DFT results

We ran r²SCAN+rVV10 on Pd₂CeSrSb₂ in P3̄m1, trigonal and found that its nearest neighbours (Pd–Sb) is 2.63 Å, its nearest neighbours (Ce–Pd) is 3.30 Å and its nearest neighbours (Sr–Sb) is 3.45 Å. When SnZnAgSc in Pmmm, orthorhombic is calculated with r²SCAN, the nearest neighbours (Ag–Zn) is 2.96 Å and the nearest neighbours (Sc–Sn) is 2.96 Å. When Pt₃Ni₃Sc₂ in Pmmm, orthorhombic is calculated with r²SCAN, the nearest neighbours (Ni–Ni) is 2.68 Å, the nearest neighbours (Ni–Pt) is 2.68 Å, the nearest neighbours (Sc–Ni) is 2.68 Å and the nearest neighbours (Sc–Pt) is 2.69 Å. We ran r²SCAN+U on NpNiAc₂O₈ in P1̄, triclinic and found that its nearest neighbours (Ni–O) is 1.78 Å, its nearest neighbours (Np–O) is 1.89 Å and its nearest neighbours (Ac–O) is 2.47 Å.